DFT results

crystal & symmetry & system & theory & result & measured \\
\hline
In$_2$Al$_3$As$_2$Sb$_3$ & R3m, No. 160 & (0001)-plane biaxial strain: -3% & HSE06 & a-axis lattice constant 4.216 Å; c-axis length 54.02 Å; theoretical density 4.947 g/cm³; mean distance to the closest neighbouring atom 2.582 Å; shortest In–neighbor distance in the first coordination shell 2.609 Å; longest In–neighbour distance in the first coordination sphere 2.821 Å & - \\
IrPt5 & P2/m & - & r²SCAN & a-axis lattice constant 3.916 Å; unit cell dimension b 3.914 Å; c-axis length 6.230 Å; theoretical density 21.39 g/cm³; mean distance to the closest neighbouring atom 2.757 Å; mean Ir–neighbor distance (12 nearest neighbors) 2.763 Å & - \\
In$_2$GaAlSb$_2$P$_2$ & P1, No. 1 & - & r²SCAN & a-axis lattice constant 6.028 Å; unit cell dimension b 6.030 Å; c-axis length 7.267 Å; theoretical density 4.853 g/cm³; mean distance to the closest neighbouring atom 2.500 Å & - \\
Mg$_2$CdZn$_3$Te$_6$ & P3m1, No. 156 & (0001)-plane biaxial strain: +0.8% & r²SCAN & a-axis lattice constant 4.480 Å; c-axis length 21.86 Å; theoretical density 4.906 g/cm³; mean distance to the closest neighbouring atom 2.711 Å; shortest Mg–neighbor distance in the first coordination shell 2.769 Å; longest Mg–neighbour distance in the first coordination sphere 2.793 Å & - \\
hexagonal CrSi$_2$ & - & - & r²SCAN & a-axis lattice constant 4.366 Å; c-axis length 6.316 Å; theoretical density 5.167 g/cm³; mean distance to the closest neighbouring atom 2.453 Å; shortest Cr–neighbor distance in the first coordination shell 2.455 Å; longest Cr–neighbour distance in the first coordination sphere 2.525 Å & a = 4.442 Å (hexagonal), density 4910 kg/m³, or 4.91 g/cm³ (C40) \\
BaCuSn & P6$_3$/mmc, No. 194 & - & GGA-PBEsol & a-axis lattice constant 4.469 Å; c-axis length 10.03 Å; theoretical density 6.116 g/cm³; mean distance to the closest neighbouring atom 2.920 Å & - \\
CsHF & C2/m & - & GGA-PBEsol & a-axis lattice constant 5.834 Å; unit cell dimension b 5.834 Å; theoretical density 3.758 g/cm³; conventional unit cell angle β 109.4 degrees & - \\
In$_7$N$_3$Sb$_4$ & R3, No. 146 & - & r²SCAN & a-axis lattice constant 10.87 Å; c-axis length 10.12 Å; theoretical density 6.410 g/cm³; mean distance to the closest neighbouring atom 2.417 Å; shortest Sb–neighbor distance in the first coordination shell 2.769 Å; longest Sb–neighbour distance in the first coordination sphere 2.871 Å & - \\